DFT results

formula & case & functional & remark & energy of the transition state relative to the neutral passivated site alone and an electron at the conduction edge of Si [eV] \\
\hline
near-interface Si dangling bond backbonded to 2 Si + 1 O, SiO$_2$ on Si(001), model 3 & 0.7 Å into the Si from interface 2, total charge -1, reaction: Si-H → bare Si + H in a nearby bond & HISS & one path at one site in one model; more than one step, with one saddle converged; the same calculation in HSE06 missed its lab check & 3.48 \\